Simulation summary

Sn2TaS4Se2 (C2/m, #12)
functional: LDA
remark: doubtful: it includes the strain energy of another functional's geometry
formation energy: -0.56 eV per atom

Zn2Pb3Se2Te3 (Imm2, #44)
functional: GGA-PBEsol
formation energy: -0.25 eV per atom